| crystal | case | theory | remark | energy relative to the bulk cubic (fluorite, Fm-3m) phase and free H2O at 0 K [meV per cation] |
|---|---|---|---|---|
| freestanding (110)-oriented cubic fluorite CeO$_{2}$ (Fm-3m) film 8 cation layers thick | surface loading of 1 H$_{2}$O for every 42 Å² of each face | r2SCAN on r2SCAN+rVV10 geometries | not checked against measurements | 263.5 |